We ran HSE06 on PdNi<sub>8</sub> (I4/mmm, No. 139) (remark: doubtful: the cell isn't fully relaxed) and found that its D(E) averaged from about 0.2 eV below to about 0.2 eV above E<sub>F</sub> is 0.359 states/eV per atom, its spin polarization near E<sub>F</sub> is -47.34 % and its largest single-site spin moment (m<sub>max</sub>) is 1.054 Bohr magnetons.
We ran HISS+SOC on Pt6InSi (P4/mmm) and found that its D(E) averaged from about 0.2 eV below to about 0.2 eV above E<sub>F</sub> is 0.321 states/eV per atom.
We ran PBEsol on Pd<sub>7</sub>Zn (Fm-3m, No. 225) and found that its D(E) averaged from about 0.2 eV below to about 0.2 eV above E<sub>F</sub> is 1.426 states/eV per atom, its Voigt–Reuss–Hill shear modulus is 55.76 GPa, its Hill-averaged Young's modulus is 152.7 GPa, its elastic constant C<sub>11</sub> is 238.8 GPa, its elastic constant C<sub>12</sub> is 173.0 GPa and its elastic constant C<sub>44</sub> is 79.44 GPa.
We ran HSE06 on RhPt4Al5 (P4/mmm) (on the lattice of RhNi4Al5) and found that its D(E) averaged from about 0.2 eV below to about 0.2 eV above E<sub>F</sub> is 0.309 states/eV per atom.
We ran r²SCAN+SOC on PdNiSi<sub>2</sub> (Pmc2<sub>1</sub>, No. 26) and found that its D(E) averaged from about 0.2 eV below to about 0.2 eV above E<sub>F</sub> is 0.237 states/eV per atom.
We ran SCAN on B2 PdCu (Pm-3m) (-1.5% biaxial strain in the (111) plane, other dimensions held) and found that its D(E) averaged from about 0.2 eV below to about 0.2 eV above E<sub>F</sub> is 0.863 states/eV per atom, its mean Fermi speed is 3.394 10⁵ m/s, its ΔE vs. the undeformed cell is 11.38 meV per atom and its average in-plane stress (tensile positive) is -8.128 GPa.
We ran HSE03 on Nb<sub>2</sub>CSi (Imm2, No. 44) (remark: doubtful: the cells may differ in a second way, such as a distortion that only some of them made, so their differences needn't come from the stated change) and found that its D(E) averaged from about 0.2 eV below to about 0.2 eV above E<sub>F</sub> is 0.180 states/eV per atom and its mean Fermi speed is 3.109 10⁵ m/s.
We ran PBEsol on W<sub>2</sub>TaMo<sub>3</sub> (P4mm, No. 99) and found that its D(E) averaged from about 0.2 eV below to about 0.2 eV above E<sub>F</sub> is 0.483 states/eV per atom, its Voigt–Reuss–Hill shear modulus is 130.8 GPa, its Hill-averaged Young's modulus is 340.0 GPa, its elastic constant C<sub>11</sub> is 502.2 GPa, its elastic constant C<sub>12</sub> is 177.4 GPa and its elastic constant C<sub>13</sub> is 173.7 GPa.
We ran PBEsol+SOC on ScTiCo<sub>4</sub> (F-43m, No. 216) (at the lattice parameters of ScHfCo<sub>4</sub>) and found that its D(E) averaged from about 0.2 eV below to about 0.2 eV above E<sub>F</sub> is 1.304 states/eV per atom, its largest single-site spin moment (m<sub>max</sub>) is 0.858 Bohr magnetons and its maximum magnitude of the site-projected orbital moment is 0.057 Bohr magnetons.
When NbCoRuSi2 (I-4m2) (on the lattice of NbCoNiSi2) is calculated with WC, the D(E) averaged from about 0.2 eV below to about 0.2 eV above E<sub>F</sub> is 0.656 states/eV per atom.
When Ag<sub>2</sub>RhCu (P4mm, No. 99) (at the lattice parameters of Ir<sub>2</sub>RhCu) is calculated with MS1, the D(E) averaged from about 0.2 eV below to about 0.2 eV above E<sub>F</sub> is 0.902 states/eV per atom and the mean Fermi speed is 3.254 10⁵ m/s.
When Sr<sub>2</sub>Ir<sub>3</sub>Cu (R-3m, No. 166) is calculated with SG4, the D(E) averaged from about 0.2 eV below to about 0.2 eV above E<sub>F</sub> is 1.022 states/eV per atom.
We ran HISS+SOC on Y<sub>3</sub>Cd<sub>2</sub>Ag (P4/mmm, No. 123) and found that its D(E) averaged from about 0.2 eV below to about 0.2 eV above E<sub>F</sub> is 0.562 states/eV per atom.
When Au2NiIn (I4/mmm) is calculated with AM05, the D(E) averaged from about 0.2 eV below to about 0.2 eV above E<sub>F</sub> is 0.497 states/eV per atom and the mean Fermi speed is 7.573 10⁵ m/s.
We ran r²SCAN on HfZrN<sub>2</sub> (P4/mmm, No. 123) and found that its D(E) averaged from about 0.2 eV below to about 0.2 eV above E<sub>F</sub> is 0.306 states/eV per atom, its mean Fermi speed is 10.20 10⁵ m/s, its Drude ħω_p (rms average over x, y and z) is 9.107 eV, its ab-plane unscreened plasma frequency is 9.105 eV, its intraband plasma energy for polarisation parallel to the c axis is 9.110 eV and its mean ρ<sub>0</sub> × λ over crystal directions is 6.587 10⁻¹⁶ Ω m².
When Sc2N (I41/amd) is calculated with HSE06, the D(E) averaged from about 0.2 eV below to about 0.2 eV above E<sub>F</sub> is 0.739 states/eV per atom.